Simulation summary

According to r²SCAN+rVV10, the band of the Mo-N stretch of N bonded to Mo and Si (mixed with the Si-N stretch of N bonded to Mo and Si; twist of NH2 bonded to two Si; one mode per cell) at the reacting site before the step N-MoF5* + NH3 → N-MoF4(NH2)* + HF (earlier: MoF6 binds at N-H and loses F as HF; one surface proton had also moved) on β-phase Si₃N₄ (0001) surface with areal densities of 6.0 NH₂/nm² and 6.0 NH/nm² (1.5 nm² surface cell) has an average bond length for the stretching mode of 1.768 Å, a longitudinal Cartesian force constant between the bonded atoms of 31.6 eV/Å² and an assigned motion's contribution to the vibrational band of 36 %.
At the r²SCAN+rVV10 level, the band of the C-H stretch of CH3 bonded to N (the higher in wavenumber of 2 such; 2 modes per cell) at the reacting site before the step NMe2* + H* → HNMe2 (earlier: HNMe2 dissociates at a bond to H) on pristine Mo(110) (1.1 nm² surface cell) shows an average bond length for the stretching mode of 1.099 Å and a longitudinal Cartesian force constant between the bonded atoms of 28.1 eV/Å².
At the r²SCAN+rVV10 level, the band of the Si-O stretch of OH bonded to Hf and Si (mixed with the torsion of OH bonded to Si; 2 modes per cell) at the reacting site before the step Hf-O-H* + SiH3(NiPr2) → Hf-O-SiH3* + HNiPr2 (earlier: HfCl4 binds at O-H and loses Cl as HCl, then H2O replaces the grafted group's Cl with OH, releasing HCl (three times)) on OH-terminated α-cristobalite SiO₂(101) with 4.9 single Si-OH groups per nm² (1.6 nm² surface cell) shows an average bond length for the stretching mode of 1.668 Å, a longitudinal Cartesian force constant between the bonded atoms of 19.9 eV/Å² and an assigned motion's contribution to the vibrational band of 48 %.
According to rev-vdW-DF2, the band of the O-H stretch of OH bonded to two Hf (the higher in wavenumber of 2 such; one mode per cell) at the reacting site after the step O-HfCl3* + H2O → O-HfCl2(OH)* + HCl (earlier: HfCl4 binds at O-H and loses Cl as HCl) on amorphous HfO2 with 6.7 OH per nm² (1.2 nm² cell) (remark: one small patch, and a learned potential made the glass; the product may have lower forms) has an average bond length for the stretching mode of 0.970 Å.
At the PBEsol level, the band of the W-F stretch of F bonded to Ru and W (mixed with the skeletal bend at W bonded to five F and three Ru; the lower in wavenumber of 2 such; one mode per cell) at the reacting site after the step WF6 → WF5* + F* on pristine Ru(0001) (1.0 nm² surface cell) (remark: the product may have lower forms) shows an average bond length for the stretching mode of 2.026 Å.
According to HSE06-D3(BJ), the band of the symmetric C-H stretch of CH3 bonded to Si (2 modes per cell) at the reacting site after the step SiMe3(NMe2) → SiMe3* + NMe2* on MgO(100), clean surface (1.4 nm² surface cell) (remark: the product may have lower forms) has an average bond length for the stretching mode of 1.093 Å.
According to rev-vdW-DF2, the band of the Al-O stretch of OH bonded to two Al (5 modes per cell) at the reacting site before the step O-H* + O-HfCl3* → (O)2HfCl2* + HCl (earlier: HfCl4 binds at O-H and loses Cl as HCl) on hydroxylated α-Al2O3(0001), with 15.3 bridging OH per nm² (1.4 nm² cell) has an average bond length for the stretching mode of 1.815 Å.
At the PBEsol level, the band of the antisymmetric Si-O stretch of O bonded to Ga and Si (mixed with the Ga-O stretch of O bonded to Ga and Si; one mode per cell) at the reacting site after the step O-H* + O-SiH2(NHtBu)* → (O)2SiH2* + tBuNH2 (earlier: SiH2(NHtBu)2 binds at O-H and loses NHtBu as tBuNH2) on amorphous InGaZnO₄ with a surface OH density of 6.9 nm⁻² (1.2 nm² surface cell) (remark: one small patch, and a learned potential made the glass; the product may have lower forms) shows an average bond length for the stretching mode of 1.641 Å.
According to rev-vdW-DF2, the band of the Al-Cl stretch of Cl bonded to Al (one mode per cell) at the reacting site after the step MoCl5 → MoCl4* + Cl* on pristine Al(111) (1.1 nm² surface cell) (remark: the product may have lower forms) has an average bond length for the stretching mode of 2.177 Å.
At the rev-vdW-DF2 level, the band of the antisymmetric Si-C stretch of CH3 bonded to Si (mixed with the rock of CH3 bonded to Si; 2 modes per cell) at the reacting site after the step O-H* + SiMe3(NMe2) → O-SiMe3* + HNMe2 on hydroxylated (1̄11) face of monoclinic-phase ZrO₂ with bridge-bonded OH at an areal density of 4.5 nm⁻² (1.3 nm² surface cell) (remark: the product may have lower forms) shows an average bond length for the stretching mode of 1.879 Å.
According to PBEsol, the band of the O-H stretch of weakly hydrogen-bonded OH bonded to Si (one mode per cell) at the reacting site after the step O-H* + MoO2Cl2 → O-MoO2Cl* + HCl on Si(111) with each topmost Si atom capped by a single OH group (1.2 nm² surface cell) (remark: an idealized termination; the product may have lower forms) has an average bond length for the stretching mode of 0.982 Å.
According to r²SCAN+rVV10, the band of the N-C stretch of CH3 bonded to N (mixed with the C-C stretch of CH3 bonded to C; the lower in wavenumber of 2 such; 3 modes per cell) at the reacting site after the step Ge-H* + Hf(NEtMe)4 → Ge-Hf(NEtMe)3* + HNEtMe on Ge(100)-(2×1), with one H on each dimer atom (1.3 nm² cell) (remark: the product may have lower forms) has an average bond length for the stretching mode of 1.453 Å, a longitudinal Cartesian force constant between the bonded atoms of 19.2 eV/Å² and an assigned motion's contribution to the vibrational band of 44 %.
At the PBEsol level, the band of the symmetric Hf-N stretch of N bonded to two C and Hf (mixed with the rock of CH3 bonded to N; symmetric N-C stretch of CH3 bonded to N; one mode per cell) at the reacting site after the step Si-H* + Hf(NMe2)4 → Si-Hf(NMe2)3* + HNMe2 on 4H-SiC(0001), with one H on each top Si atom (1.0 nm² cell) (remark: the product may have lower forms) shows an average bond length for the stretching mode of 2.016 Å.